According to MACE-MPA-0 (machine-learned potential), CoGeIr5Si2 (space group No. 6) has a lowest optical phonon at the zone centre (negative if imaginary) of 55.89 cm⁻¹.

According to PBE, SiSn (space group R-3m) (+2% biaxial strain in the (11-20) plane, other dimensions held) has a lowest optical phonon at the zone centre (negative if imaginary) of 55.43 cm⁻¹.

According to MEAM (force field), Co3FeMnNi3 (space group No. 166) has a lowest optical phonon at the zone centre (negative if imaginary) of 133.1 cm⁻¹.

According to rev-vdW-DF2, CdI2-type platinum(IV) selenide has a lowest optical phonon at the zone centre (negative if imaginary) of 163.7 cm⁻¹.

According to PBE, HgZnTe2 (space group P3m1) has a lowest optical phonon at the zone centre (negative if imaginary) of 24.24 cm⁻¹.

At the MACE-MPA-0 (machine-learned potential) level, Al2Ni7Si2 (space group No. 187) shows a lowest optical phonon at the zone centre (negative if imaginary) of 55.94 cm⁻¹.

According to GFN1-xTB (tight binding), C (space group Fmmm) has a lowest optical phonon at the zone centre (negative if imaginary) of 764.1 cm⁻¹.

According to r2SCAN, In3Li (space group No. 221) has a lowest optical phonon at the zone centre (negative if imaginary) of 61.51 cm⁻¹.